Q: What does r2SCAN+U give for La8CoMn7O24 (lanthanum cobalt manganese oxide) (Pm-3m)?
A: The formation energy is -2.91 eV/atom.

Task: estimate the r2SCAN result for the Pd-Pt compound Pd4Pt5 (Immm).
Answer: resistivity times mean free path along worst axis 5.26 ×10⁻¹⁶ Ω m² and spin polarisation of current -6 %

Task: estimate the r2SCAN result for Nb6PtC4 (niobium platinum carbide) (Cmcm).
Answer: interband ε2 (3 eV) 15 and interband ε2 (5 eV) 12

Task: estimate the r2SCAN result for Pt3Sn2Ge2 (platinum tin germanide) (C2/m).
Answer: bulk modulus 117 GPa

Q: What does r2SCAN give for the La-Zn-Al compound La6Zn3Al (P21/m)?
A: The electrons per atom (filled shells, Al 3p) is 2.0 and the band centre from the Fermi level (filled shells, Al 3p) is -1.28 eV.

Q: What does r2SCAN give for the La-Ga-Al compound La3Ga2Al4 (C2/m)?
A: The mean Bader charge (La) is 1.42 e, the mean Bader charge (Ga) is -1.98 e and the mean Bader charge (Al) is -0.07 e.

Q: What does r2SCAN give for the Ru-Rh-Pt compound RuRh2Pt6 (C2/m)?
A: The electrons per atom (filled shells, Ru 4d) is 7.1, the band centre from the Fermi level (filled shells, Ru 4d) is -3.01 eV, the electrons per atom (filled shells, Rh 4d) is 8.2, the band centre from the Fermi level (filled shells, Rh 4d) is -2.81 eV, the electrons per atom (filled shells, Pt 5d) is 8.9 and the band centre from the Fermi level (filled shells, Pt 5d) is -3.77 eV.

Task: estimate the r2SCAN result for Hf3ZrNi2 (Fmm2).
Answer: reflectance (450 nm) 53 %, reflectance (550 nm) 60 %, reflectance (633 nm) 62 % and reflectance (650 nm) 62 %

Q: What does r2SCAN shifted to the HSE06 gap+SOC give for At4 Cd1 Hg1 (P-4m2)?
A: The calculated onset above band gap is 0.10 eV, the onset of direct absorption at 10 per μm is 1.81 eV, the direct absorption at 589 nm is 15 per μm and the efficiency of an ideal solar cell 0.5 μm thick by direct absorption is 22.2 %.

Task: estimate the r2SCAN result for LiSc2TaO6 (R3).
Answer: hole mass (in the ab plane) 5.8 m_e and hole mass (along c) 6.3 m_e

Q: What does r2SCAN give for Na2PbUS4 (sodium lead uranium sulfide) (P2/m)?
A: The mean Bader basin volume (Na) is 9.8 Å³, the mean Bader basin volume (Pb) is 24.2 Å³, the mean Bader basin volume (U) is 20.0 Å³ and the mean Bader basin volume (S) is 32.8 Å³.

Task: estimate the r2SCAN result for LaNi2In5 (Immm).
Answer: mean Bader charge (La) 1.51 e, mean Bader charge (Ni) -0.67 e and mean Bader charge (In) -0.03 e